DFT results

Task: estimate the GGA-PBEsol result for monoclinic FrAgF5 [C2/m] (remark: doubtful: the k-points may have missed a band edge, or a crossing of bands).
Answer: DOS near E_F (about ±0.4 eV) 0.095 states/eV per atom

Task: estimate the DFT-LDA result for neutral silver on the tungsten site in cubic W3Ag [Pm-3m] (32 atoms/cell).
Answer: DOS near E_F (about ±0.4 eV) 0.581 states/eV per atom

Q: What does GGA-PBEsol give for nickel at the tantalum position in trigonal TaSi2 [P3_212] (1 of 9 replaced)?
A: The DOS near E_F (about ±0.4 eV) is 0.324 states/eV per atom.

Q: What does OFR2 give for a neutral zirconium-site vacancy (next to 3 Ni, 6 Si and 5 Zr) in monoclinic Zr4NiSi4 [C2/m] (27 atoms/cell) (remark: doubtful: the average over energy may be far from the value at the Fermi level itself, and can even change the other way)?
A: The DOS near E_F (about ±0.4 eV) is 0.489 states/eV per atom.

Q: What does HSE give for sulfur at the tellurium position in trigonal TaW3Se7Te [P3m1] (1 of 4 replaced)?
A: The DOS near E_F (about ±0.4 eV) is 0.153 states/eV per atom.

Task: estimate the PBEsol+D3(BJ)+U result for Gd3S4 [I-43d].
Answer: DOS near E_F (about ±0.4 eV) 0.456 states/eV per atom, spin polarisation near the Fermi level 43.69 % and max. atomic spin moment m_s 6.963 Bohr magnetons

Q: What does WC give for TiMo5PtAl [Pmm2]?
A: The DOS near E_F (about ±0.4 eV) is 0.972 states/eV per atom.

Q: What does GGA-PBEsol give for a neutral P vacancy in FeNi3P2 [C2/c] (24-atom cell)?
A: The DOS near E_F (about ±0.4 eV) is 0.641 states/eV per atom, the spin polarisation near the Fermi level is -19.97 %, the net spin magnetic moment per cell is 3.073 Bohr magnetons and the max. atomic spin moment m_s is 1.454 Bohr magnetons.

Task: estimate the GGA-PBEsol result for hexagonal Fe6AlGaSi4 [P6/mmm].
Answer: DOS near E_F (about ±0.4 eV) 0.638 states/eV per atom, spin polarisation near the Fermi level -55.02 %, isotropic shear modulus μ (Hill approximation) 104.7 GPa, Hill-averaged Young's modulus 263.6 GPa, elastic constant C11 340.2 GPa and elastic constant C12 126.8 GPa

Q: What does HISS give for a neutral Mg vacancy (14-fold site) in Mg4Ag3Ge [R-3m] (32-atom cell)?
A: The DOS near E_F (about ±0.4 eV) is 0.235 states/eV per atom.

Q: What does HSE give for mercury at the indium position (6-fold site) in hexagonal In7Sn3 [P6_3mc] (1 of 28 replaced)?
A: The DOS near E_F (about ±0.4 eV) is 0.457 states/eV per atom.

Task: estimate the r²SCAN+SOC result for hexagonal PtAg15 [P-6m2].
Answer: DOS near E_F (about ±0.4 eV) 0.290 states/eV per atom